Calculated properties

PbB2TeO6 [R-3, No. 148]
functional: r2SCAN+rVV10
cell volume per atom: 12.8 Å³/atom

Au2PdSm [Pmmn, No. 59]
functional: r²SCAN
crystallographic density D_x: 13.86 g cm⁻³
energy above the convex hull of competing phases: 11 meV atom⁻¹
density of states at the Fermi level: 0.32 per eV per atom

ScTi2As3Se6 [P-31m], (0001) surface
functional: r²SCAN
WF: 6.09 eV

Gd2O3HCl [Pm, No. 6]
functional: r2SCAN, with faces that a learned potential relaxed and DFT didn't
energy of formation of a 5 nm nanocrystal based on surface slabs optimised with an ML potential instead of DFT: -2.926 eV/atom

CuSr2LiO4 [I4/mmm, No. 139]
functional: r²SCAN
bulk modulus B: 100 GPa

PdSm2BaO5 [P4/mbm, No. 127]
functional: HSE06
remark: 4f levels left out
theoretical energy band gap: 4.03 eV

Ac4KAs2Te3 [R-3m, No. 166], (0001)-oriented surface
functional: r²SCAN
γ_surf: 0.39 J m⁻²

Zn-doped (10^16.7 cm⁻³) GaAs alloyed with 10% GaP and grown at 800 °C with an anion share of 0.9
functional: VASP (PBEsol)
log₁₀(p/cm⁻³): 16.64
log10 of the number of compensating elementary charges per cm³: 15.83

Pd2YSr [Pmmn, No. 59], (0 0 1)-oriented surface
functional: r²SCAN
WF: 2.20 eV

NiWP [Pnma, No. 62], (1 1 1)-oriented surface, NSP calculation
functional: r²SCAN
γ_surf: 1.39 J m⁻²

SiO2: α-quartz with 1 Al, 1 N and 1 H added, and 2 O and 1 Si removed, in charge state +2, structure c3ee16
functional: our DFT code (PBEsol)
ΔE vs. initial structure: 0.11 eV

+3% strained Si(111) with a mixed 2:1 I/OH termination
functional: our DFT code (LDA)
remark: counted from the hydrogen-terminated face
change in surface stress (Δf): -0.208 N/m

Ca3PN [Pnma]
functional: r2SCAN+rVV10
E_form: -1.28 eV/atom

La2OsSiAs [C2/m]
functional: r²SCAN
E_form: -0.96 eV/atom

Pd3Y2Gd [P4/mmm, No. 123]
functional: r²SCAN
cell volume per atom: 21.6 Å³/atom

WS2:Nb (N_Nb = 10^20.7 cm⁻³, T_growth = 1100 °C, anion share = 1)
functional: VASP (PBEsol)
remark: in holes, at the solubility limit
log₁₀(doping limit/cm⁻³): 20.86